Calculated properties

HfNbTi2O8 (Cmm2, no. 35) | WC (remark: doubtful: it includes the strain energy of another functional's geometry) | formation energy -3.19 eV per atom
orthorhombic Co$_2$Ga$_6$Ta$_3$ (Pmmn) | PBE | formation energy -0.18 eV per atom